Simulation summary

1. LaAlN2 in Pbca: HSE06 heat of formation -1.3 eV/atom
2. Sr2AlVO6 in Fm-3m: r2SCAN G 125 GPa, Young modulus 307 GPa
3. orthorhombic MoOs3 in Pmm2: r2SCAN mass density 19.25 g/cm³, E_coh per atom 7.51 eV/atom, DOS at the Fermi level 0.731 per eV per atom
4. monoclinic TcZr8 in C2/m, spin-orbit: if heavy: r2SCAN α²F-weighted log-average phonon energy from r2SCAN, including any correction for SOC 13.5 meV, r2SCAN London penetration depth λ_L in the clean limit, including any SOC correction 76 nm, coherence length ξ of the defect-free superconductor 74 nm, relative spread of the superconducting gap over the Fermi surface (r2SCAN, with any SOC correction) 39 %, λ⟨ω²⟩ (r2SCAN, with any SOC correction) 159 meV²
5. NaFePO4 in P21/c: r2SCAN+U compression modulus 48 GPa
6. tetragonal Cs4Ga12HgP4Sb6 in I-42m: strained cells' levels (r2SCAN, without spin-orbit coupling) deformation potential Ξ of the conduction band 2.7 eV
7. rhombohedral Mg2Nd3O14Sb3 in R-3m: r2SCAN mean atomic volume 13 Å^3/atom
8. orthorhombic Ag2AuGe in Pmm2, (101) surface: r2SCAN surface energy γ 0.7 J m-2
9. Fe3NiPbSb12 in R-3: r2SCAN heat of formation 0.0 eV/atom
10. tetragonal CsCuO in I41/acd: r2SCAN+U calculated minimum vertical gap between the valence and conduction bands 2.28 eV, calculated E_g (with SOC) 2.28 eV
11. orthorhombic CuGaHg2Te4 in Pmn21, (100) surface: r2SCAN+rVV10 surface energy γ 0.3 J m-2
12. Li3Ag2F4 in P-3m1: r2SCAN compression modulus 85 GPa